Calculated properties

MS-PBEl predicts that Na$_{3}$H$_{2}$At (space group I4/mmm, tetragonal) ((001)-plane biaxial strain: +2%) has a cell volume per atom of 23 Å³ per atom.
r²SCAN+rVV10 gives Zr3Se4Te2 (space group P-3m1) a theoretical bandgap energy of 0.0 eV.
r2SCAN predicts that TiGa$_{2}$MgO$_{6}$ (space group R3, rhombohedral) has a formation energy from the elements of -2.6 eV atom⁻¹.
BEEF-vdW predicts that K2LiScI6 (space group I4/m) has a formation energy from the elements of -1.5 eV atom⁻¹.
LDA predicts that 2H-NbSe2 (space group P63/mmc) (+3% biaxial strain in the (0001) plane) has a density of states within about 0.2 eV of the Fermi energy of 1.044 states/eV per atom, a total energy per atom referenced to zero strain of 22.75 meV/atom and an average of the two in-plane principal stresses (tension taken as positive) of 5.386 GPa.
B1WC gives SnLiAs (space group R-3m, rhombohedral) a theoretical bandgap energy of 0.3 eV.
r2SCAN gives NaRhS2 (space group R-3m) a CBM effective mass of 0.40 m₀.
PBEsol gives SnSrSSe (space group Pmm2, orthorhombic) (remark: without LO-TO splitting) a highest-frequency Γ mode without LO–TO splitting of 214 cm-1.
BEEF-vdW predicts that Ag$_{5}$Ba$_{2}$AsSe$_{5}$S (space group Cm, monoclinic) (remark: doubtful) has a reciprocal of the direction-averaged inverse hole effective mass of 1.090 m₀.
PBEsol predicts that Mo$_{2}$AlInO$_{8}$ (space group P-3m1, trigonal) ((0001)-plane biaxial strain: +0.5%) (remark: without LO-TO splitting) has a highest-frequency Γ mode without LO–TO splitting of 983 cm-1.
LDA predicts that NiCrBaAs$_{2}$ (space group I-4m2, tetragonal) ((100)-plane biaxial strain: +2.4%) has a density of states within about 0.2 eV of the Fermi energy of 0.596 states/eV per atom, a degree of spin polarisation around E$_{F}$ of 67.01 % and a largest atomic spin magnetic moment of 2.126 μB.
vdW-DF3-opt2 predicts that NbP2 (space group P6/mmm) has a cell volume per atom of 15 Å³ per atom.